Computed values

| crystal | system | functional | remark | result |
|---|---|---|---|---|
| elementary step CH₄* → CH₃* + H* on CH₃-precovered Ir(211) (8.2 CH₃/nm²) | 1.09 nm² cell | optB88-vdW//rev-vdW-DF2 | not checked against measurements | reaction energy (each species adsorbed separately) 0.86 eV |
| elementary step BHOC(CF₃)(CHC(CF₃)(O))* → BH* + hfac* over Rh(100) | hfac: hexafluoroacetylacetonate | RPBE//rev-vdW-DF2 | not checked against measurements | reaction energy (each species adsorbed separately) -0.40 eV |
| Ru(10-10) at a terrace loading of 1.1 Cl/nm² | etch step *RuOCl2 + *Cl → RuOCl3(g) (the Ru is an adatom, and takes Cl from the terrace), 0.92 nm² cell | rev-vdW-DF2//r²SCAN+rVV10 | not checked against measurements; its electronic state is in doubt; r2SCAN+rVV10's magnetism here may be an artefact | reaction energy (to the adsorbed products, before desorption) 0.43 eV |